Computed values

In experiments on PdNiF6 (R-3), a = 4.93, c = 13.7 Å (LiSbF6 type). HSE06 predicts that PdNiF6 [R-3] has an a of 5.019 Å, a cell length c of 13.49 Å, a density ρ of 4.725 g/cm³, a mean nearest-neighbour distance of 1.917 Å and a shortest interatomic distance of 1.905 Å.
r²SCAN gives AuO [C2/c, No. 15] an a of 13.03 Å, a b-axis lattice constant of 3.833 Å and a cell length c of 5.606 Å.